Task: estimate the LAK on r²SCAN geometries result for an O atom (bonded to 1 In, 1 Ga and 1 Zn at 1.87 to 2.07 Å) in amorphous InGaZnO4 with a low mass density of 4.75 g cm⁻³ (pristine, quenched model 2) (remark: such values missed their lab check; a learned potential made the glass).
Answer: quadrupole coupling C_Q of ¹⁷O 5.06 MHz